Calculated properties

diamond cubic Si (Fd-3m), Re on Si's site, charge +1, spin 1, about Td symmetry, nucleus: Re with 4 Si at 2.41 Å, part of the defect and with the most spin by r2SCAN on HSE06 geometries (remark: transition-metal guests' couplings missed their lab check; the orbital term is left out, and may be large) => isotropic ¹⁸⁷Re hyperfine coupling a 465 MHz, axial ¹⁸⁷Re hyperfine coupling b (A∥ = a + 2b) 0.00 MHz